r2SCAN+rVV10 on r2SCAN geometries gives cleavage fracture on a (111) plane decorated with P_Cu substitutional defects in copper (Fm-3m, #225) (phosphorus sheet concentration 4.52/nm², equivalent to 1 in every 4 primitive planar cells, neutral supercell, split at an interlayer distance of 2.06 Å) (remark: not checked against measurements) a change in unrelaxed cleavage energy per P atom with respect to the pristine crystal of -0.96 eV, a maximum traction under rigid separation (estimated at the r2SCAN peak-traction opening) of 19.8 GPa and a relative change in peak traction compared with the pure crystal, estimated at the r2SCAN peak opening of -17.8 %.